First-principles data

formula, space group, method, ΔE relative to the C2221 configuration [meV per atom]
Ga2AlN3, F222, PET-OMAD-S (machine-learned potential), 1.695
AlAsO4, P2_1, DFT-PBEsol, 176.9
LaRuIrAsP, Imm2, PET-MAD-S 1.6 (machine-learned potential), -7.719